Computed values

rhombohedral BiI₃ [R3̄] was studied in HSE06+D3(BJ), where its C44 equals 8.05 GPa and its polycrystalline Poisson's ratio ν (Hill average) equals 0.261.

A neutral Te_Cd center (site 4 of 5) in Cd₅ZnS₃Te₃ [Cm] (supercell size: 36 atoms) was studied in DD-r2SCANH, where its computed widest DOS gap near the Fermi level E_F equals 1.533 eV and its computed energy gap between occupied and unoccupied states equals 1.533 eV.

the Rb₂ReCl₆(111) surface [Fm3̄m] (17.2 Å slab) was studied in r2SCAN (remark: not the ground state), where its ionization energy equals 5.80 eV.

A neutral V_Mo center in MoPd₆Zn [P4/mmm] (vs. pure elements, 32 atoms/cell) was studied in PET-OMat-S (machine-learned potential), where its formation enthalpy equals 1.22 eV.